According to PBE0, the potassium sodium manganese chloride KNaMnCl6 in No. 5 (uud state) has a largest spin moment on one atom of 3.068 μB and an energy relative to the parallel start of 0.179 meV per Mn atom. At the GGA-PBEsol level, Ba4AsBr5 in Immm shows a computed band gap of 1.43 eV.